Within DFT (PBEsol), a neutral Pd-on-Rh antisite in orthorhombic Y5Rh2Pd in Fmmm, orthorhombic (32-atom cell, from the pure elements) (remark: doubtful: it relaxed to a cell whose proportions differ from the given one's by over 8%) is found to have an E_f of 0.04 eV.

Within HSE06 hybrid DFT, a neutral Pt-on-Rh antisite in orthorhombic Y2RhPt5 in Pbam, orthorhombic (32-atom cell, from the pure elements) (remark: doubtful: it includes the strain energy of another functional's geometry) is found to have an E_f of -0.69 eV.

Within HSE06 hybrid DFT, the neutral C interstitial in tetragonal ZrBi in P4/nmm, tetragonal (32-atom cell, Zr-rich) (remark: doubtful: it includes the strain energy of another functional's geometry) is found to have an E_f of 1.26 eV.

Within PET-OMAD-S (machine-learned potential), a neutral Si vacancy in tetragonal YRh4Si2 in P42/mnm, tetragonal (28-atom cell, from the pure elements) is found to have an E_f of 3.66 eV.

Within MACE-MPA-0 (machine-learned potential), a neutral Ga vacancy (site 3 of 3) in tetragonal Mg2PdGa8 in P4/mmm, tetragonal (33-atom cell, from the pure elements) is found to have an E_f of 0.36 eV.

Within r2SCAN meta-GGA, a neutral Cs self-interstitial in double perovskite cesium sodium iron chloride in Fm-3m, cubic (30-atom cell, from the pure elements) is found to have an E_f of -0.36 eV.

Within DFT (PBEsol), a neutral Zn vacancy (site 3 of 3) in Mg3CdZn3O7 in R3m (42-atom cell, from the pure elements) is found to have an E_f of 5.53 eV.

Within r2SCAN meta-GGA, a neutral Ir vacancy in tetragonal TiIr2Cu in P4/mmm, tetragonal (32-atom cell, from the pure elements) is found to have an E_f of 1.99 eV.